Calculated properties

hexagonal Ag₃F (P6₃/mcm) / r2SCAN+D3 / elastic shear modulus: 30 GPa / Young modulus: 82 GPa
monoclinic V₂O₅ (C2/m) / r2SCAN+D4 / elastic shear modulus: 27.9 GPa / Young modulus: 71.6 GPa
tetragonal WIr₄Bi (I4/mmm) / r²SCAN / elastic shear modulus: 67 GPa / Young modulus: 166 GPa
orthorhombic CsNi₂₀N₄ (Cmmm) / r²SCAN / elastic shear modulus: 30 GPa / Young modulus: 78 GPa
NaDyCu6O8 (Pm-3) / r2SCAN+U / elastic shear modulus: 56 GPa / Young modulus: 152 GPa
rhombohedral Hf₉N₈Te₈ (R3̄m) / r²SCAN / elastic shear modulus: 41 GPa / Young modulus: 107 GPa
rhombohedral CsGaSe₃ (R3̄) / r2SCAN+rVV10 / elastic shear modulus: 6 GPa / Young modulus: 16 GPa
HoMoO4Cl (C2/m) / r²SCAN / elastic shear modulus: 23 GPa / Young modulus: 62 GPa
trigonal La₁₂CoNi₉Ir₂Al₁₂ (P31m) / r2SCAN+rVV10 / elastic shear modulus: 35 GPa / Young modulus: 93 GPa
Co2ZrO6 (Pbcn) / r²SCAN / elastic shear modulus: 126 GPa / Young modulus: 321 GPa
Sc6Nb3C8 (P-31m) / LDA / elastic shear modulus: 136 GPa / Young modulus: 331 GPa
cubic Co₂MnGe (Fm3̄m) / r²SCAN / elastic shear modulus: 108 GPa / Young modulus: 277 GPa
rhombohedral BeZnGaAlSbAsTe₂ (R3m) / r2SCAN+rVV10 / elastic shear modulus: 35 GPa / Young modulus: 88 GPa
Cs3Ta2As4O12Cl (P-3) / r²SCAN / elastic shear modulus: 17 GPa / Young modulus: 41 GPa
tetragonal KRh₁₄Te₂ (P4/mmm) / r2SCAN+rVV10 / elastic shear modulus: 70 GPa / Young modulus: 174 GPa
orthorhombic NbAlB (Cmcm) / r²SCAN / elastic shear modulus: 133 GPa / Young modulus: 324 GPa